Computed values

[HSE06 + SOC] Hg0.5Zn0.5Se0.5Te0.5–gallium antimonide heterointerface (substrate: GaSb(110)): hole barrier from the first layer into the second = -0.721 eV, calculated first layer's gap = 0.671 eV, calculated second layer's gap = 0.593 eV
[HSE06 + SOC] In0.25Al0.125Ga0.625N–Al0.6875Ga0.3125N heterointerface (substrate: GaN(0001)) (remark: this method failed a lab check: barrier for holes): hole barrier from the first layer into the second = 0.617 eV
[a dielectric-dependent hybrid + SOC] silver antimonate–K0.5Ag0.5SbO3 heterointerface (substrate: AgSbO3(001)): hole barrier from the first layer into the second = 0.171 eV, calculated first layer's gap = 1.001 eV, calculated second layer's gap = 1.174 eV
[a dielectric-dependent hybrid + SOC] β-Ga2O3/β-AlIn0.25Ga0.75O3 on β-AlIn0.25Ga0.75O3(−201) (remark: this method failed a lab check: barrier for holes): hole barrier from the first layer into the second = 0.025 eV
[HSE06 + SOC] In0.875Al0.125P0.3125Sb0.6875–Zn0.8125Cd0.1875Te heterointerface (substrate: CdSe0.5Te0.5(110)): hole barrier from the first layer into the second = 0.455 eV, calculated second layer's gap = 1.508 eV
[HSE06 + SOC] germanium–MgS0.875Se0.125 heterointerface (substrate: Ge(110)): hole barrier from the first layer into the second = 3.046 eV, calculated first layer's gap = 0.716 eV, calculated second layer's gap = 4.235 eV
[a dielectric-dependent hybrid + SOC] PbSn0.25Ti0.75O3/K0.5Na0.5SbO3 on K0.5Na0.5SbO3(001): hole barrier from the first layer into the second = 1.728 eV, calculated first layer's gap = 2.536 eV, calculated second layer's gap = 2.577 eV
[HSE06 + SOC] InAs0.875Sb0.125–InP0.6875Sb0.3125 heterointerface (substrate: InAs0.875Sb0.125(001)): hole barrier from the first layer into the second = -0.018 eV, calculated first layer's gap = 0.130 eV
[HSE06 + SOC] MgS0.5Te0.5–InAs0.9375Sb0.0625 heterointerface (substrate: MgS0.5Te0.5(110)): hole barrier from the first layer into the second = -1.131 eV, calculated first layer's gap = 2.857 eV, calculated second layer's gap = 0.225 eV
[a dielectric-dependent hybrid + SOC] BiSc0.5Lu0.5O3–lead titanate heterointerface (substrate: PrScO3(001)): hole barrier from the first layer into the second = -0.323 eV, calculated first layer's gap = 3.589 eV, calculated second layer's gap = 2.304 eV
[a dielectric-dependent hybrid + SOC] K0.5Na0.5Ta0.75Sb0.25O3/Sr0.5Pb0.5Hf0.5Ge0.5O3 on NdGaO3(001): hole barrier from the first layer into the second = -1.419 eV, calculated first layer's gap = 4.578 eV, calculated second layer's gap = 4.075 eV
[a dielectric-dependent hybrid + SOC] BaTiO3/K0.5Ag0.5Ta0.5Nb0.5O3 on K0.5Ag0.5Ta0.5Nb0.5O3(001): hole barrier from the first layer into the second = 0.003 eV, calculated first layer's gap = 3.199 eV, calculated second layer's gap = 3.114 eV
[HSE06 + SOC] In0.875Ga0.125P–cadmium sulfide heterointerface (substrate: In0.875Ga0.125P(110)): hole barrier from the first layer into the second = 0.904 eV, calculated first layer's gap = 1.444 eV, calculated second layer's gap = 2.105 eV
[HSE06 + SOC] Hg0.5Zn0.5S–Al0.25Ga0.75As heterointerface (substrate: Ge(110)): hole barrier from the first layer into the second = -0.906 eV, calculated first layer's gap = 1.575 eV, calculated second layer's gap = 1.625 eV
[a dielectric-dependent hybrid + SOC] β-Al0.75Ga1.25O3–β-Al0.75In0.25GaO3 heterointerface (substrate: β-Ga2O3(001)) (remark: this method failed a lab check: barrier for holes): hole barrier from the first layer into the second = -0.010 eV
[HSE06 + SOC] AlAs0.3125Sb0.6875–Hg0.375Zn0.625S0.25Se0.75 heterointerface (substrate: InP(110)): hole barrier from the first layer into the second = 0.857 eV, calculated first layer's gap = 1.180 eV, calculated second layer's gap = 1.114 eV